Simulation summary

crystal	symmetry	case	theory	remark	result
one adsorbed Os atom on an Rh(110) substrate	-	-	RPBE	the same calculation in r2SCAN+rVV10 missed its lab check on barriers; functionals disagree on its spin	lowest hopping diffusion barrier 0.597 eV; adatom migration barrier for hopping in the second most favorable direction 1.809 eV; exchange diffusion barrier with a surface atom 0.562 eV
In-Ga-O in the amorphous phase (In:Ga at. ratio 1:5)	-	O atom (bonded to 3 Ga; 3.54 Å from the defect) at an O vacancy (charge +2; the missing O was bonded to 3 Ga; nearest metals Ga at 1.8 Å, Ga at 1.9 Å, Ga at 3.3 Å, Ga at 3.5 Å and Ga at 3.6 Å)	LAK on r2SCAN geometries	such values missed their lab check; a learned potential made the glass; includes a lasting rearrangement of the glass	C_Q (e²qQ/h) of ¹⁷O 4.66 MHz
bare (10-10)-oriented AlN surface	-	ordered monolayer of the carboxylic acid C13H10O2 (R-COOH → RCOO* + H*, R = biphenyl-4-yl, H* on a surface anion), 4.32 molecules/nm², 2 per cell	rev-vdW-DF2	not checked against measurements	reaction energy per molecule relative to the uncoated surface and gas-phase molecules (negative = favorable) -4.70 eV; area-normalized reaction energy with respect to the uncoated substrate and the vapor (negative values favorable) -20.3 eV/nm²
SiFI3 adsorbed on the Co/Si termination of CoSi2(110)	-	-	rev-vdW-DF2	-	shortest adsorbate-to-substrate I–Co bond distance 2.69 Å; F-Si bond length of the adsorbed species 1.60 Å; largest Si-I bond length inside the adsorbate 2.50 Å
amorphous In-Ga-Zn oxide (In:Ga:Zn = 1:1:4)	-	Zn atom (bonded to 4 O and 1 H; to 4 O without the defect; 1.71 Å from the defect) at an O vacancy with one H 3.0 Å away (charge -1; as H on metal; the missing O was bonded to 1 In and 2 Zn; the metals nearest to the vacant site are In at 1.5 Å, Zn at 1.7 Å, Zn at 2.6 Å, Ga at 3.1 Å and Zn at 3.1 Å)	DFT (r2SCAN)	not checked against measurements; a learned potential made the glass; metals trap two of the electrons, and in HSE06 such forms are almost never as stable as charge +1; without the cell's charged background, about 0.2 eV higher per unit of positive charge; with the core hole its sign may differ	initial-state Zn 1s core-level binding energy shift relative to the Zn average in the defect-free film 0.07 eV; change in the atom's initial-state Zn 1s binding energy on introducing the defect -0.23 eV
amorphous In-Ga oxide (In:Ga = 2:1)	-	In atom (bonded to 5 O; 3.40 Å from the defect) at an O vacancy holding one H (charge +1; as H on metal; the missing O was bonded to 2 In and 1 Ga; nearest metals Ga at 2.0 Å, In at 2.1 Å, In at 2.2 Å, In at 3.4 Å and In at 3.6 Å)	DFT (r2SCAN)	not checked against measurements; a learned potential made the glass; includes a lasting rearrangement of the glass; without the cell's charged background, about 0.2 eV higher per unit of positive charge; with the core hole its sign may differ	initial-state In 1s core-level binding energy shift relative to the In average in the defect-free film -0.12 eV; change in the atom's initial-state In 1s binding energy on introducing the defect -0.10 eV
Ge(111), with one H on each top Ge atom	-	ordered monolayer of the alkyne C14H26 (Ge-H* + R-C≡CH → Ge-CH=CHR*, R = dodecyl), 4.81 molecules per nm², 2 per cell	r2SCAN+rVV10 on rev-vdW-DF2 geometries	this kind of calculation missed its lab check; such changes were mostly too negative	work function change upon coating (vacuum level shift, no band bending) -1.10 eV
α-cristobalite SiO2(101) surface with 4.9 single silanol groups per nm²	-	Mo atom (in C6H18MoN3; bonded to 3 N, and to O of the surface) of the adsorbed product of the step O-H* + Mo(NMe2)4 → O-Mo(NMe2)3* + HNMe2, 0.61 nm⁻² coverage	r2SCAN ΔSCF on r2SCAN+rVV10 geometries	not checked against measurements; the product may have lower forms; less sure for a transition metal in a compound	core-level Mo 3d5/2 binding-energy shift (relative to Mo bonded to 4 N in gaseous Mo(NMe2)4) 1.09 eV; initial-state part of the Mo 3d5/2 shift (relative to Mo bonded to 4 N in gaseous Mo(NMe2)4) 1.58 eV; final-state (screening) part of the Mo 3d5/2 shift (relative to Mo bonded to 4 N in gaseous Mo(NMe2)4) -0.49 eV
monolayer boron phosphide on a polar monolayer of CuInP2Se6	-	2×2 on 1×1 cells, the polar layer strained to fit, the polar layer's dipole away from boron phosphide, which lies on its side without the Cu	optB86b-vdW	not checked against measurements	electrostatic potential step ΔV (upper minus lower vacuum) -0.195 V
α-Al2O3	-	substitutional Co on the Al site, charge +1, spin 1/2, about C3 symmetry, nucleus: Al with 6 O at 1.83 to 2.01 Å, 2.64 Å from the atom with the most spin	hybrid DFT (HSE06)	the isotropic part lacks core polarization	smallest-magnitude principal value of the ²⁷Al hyperfine tensor 5.94 MHz; intermediate-magnitude principal value of the ²⁷Al hyperfine tensor 5.94 MHz; principal ²⁷Al hyperfine coupling of largest magnitude 10.6 MHz
one adsorbed Mg atom on an Cu(110) substrate	-	-	transition-state theory on r2SCAN+rVV10	this method missed its lab check on barriers	adatom hop rate per path along the second-easiest diffusion direction at 25 °C 0.019 s⁻¹; adatom hop rate per path along the second-easiest diffusion direction at 100 °C 16 s⁻¹; adatom hop rate per path along the second-easiest diffusion direction at 250 °C 34000 s⁻¹; adatom hop rate per path along the second-easiest diffusion direction at 400 °C 2.4e+06 s⁻¹
t-phase HfO2 (P42/nmc) with 6.25% Y (cation-site basis) and 1.56% compensating O vacancies (O-site basis)	-	Hf30Y2O63 SQS supercell, one configuration, matched to the polar phase's (001) plane at -2% biaxial strain, own lowest-energy orientation	HSE06 on r2SCAN+rVV10 geometries	the same calculation in r2SCAN+rVV10 missed its lab check	energy difference from the polar Pca2_1 film, E − E_film(Pca2_1) 27.7 meV per formula unit
clean c-TaN(100) with a distorted structure	-	Mo atom (bonded to O and 4 Cl, and to N and Ta of the surface) of intact adsorbed MoOCl4, 0.65 nm⁻² coverage	RPBE ΔSCF on r2SCAN+rVV10 geometries	its lab check passed, but had no case like this; the thin slab distorts; the surface is metastable, as it has a lower form; partly dissociated, with a bond stretched by over 18%; the slab is probably too thin, so it may be 0.4 eV off; its calibration, in a metal, may not carry over; at best metastable, as a reacted form is lower; less sure for a transition metal in a compound	binding energy of the Mo 3d5/2 photoemission line (zero at the Fermi level, calibrated using one measured line) 228.36 eV
gas-phase dissociative ionization e⁻ + Zr(NMe2) → Zr + NMe2⁺ (rearranged) + 2 e⁻	-	-	CCSD(T)//ωB97X-D3(BJ)	not checked against measurements; a ground state's spin is unsure; an atom's spin-orbit lowering may be too small	thermochemical onset at 0 K 9.36 eV
aqueous oxidation of the Si-Si bond of SiH(OSiH3)(SiH3)-SiH3 (a cluster model of silicon's native oxide) by peracetic acid with HF	-	+3 explicit H2O, [preassociated etchant] = 1 M, stepwise oxidation	ωB97M-V/SMD//B3LYP-D4	this method missed its lab check; the change with temperature is unreliable	Gibbs free energy barrier at 80 °C (largest rise from the reactants or any preceding minimum) 103.6 kJ/mol; log10 of the per-bond transition state theory rate in s⁻¹ at 80 °C with 1 M preformed etchant complex -2.5
NbN	P-6m2	dissolved Os, rich limits set by the pure elements or spontaneous vacancies, ignoring other compounds	RPBE on r2SCAN geometries	not checked against measurements	equilibrium Ea for interstitial diffusion from the ground-state site, Nb-rich 8.14 eV; equilibrium Ea for interstitial diffusion from the ground-state site, N-rich 10.05 eV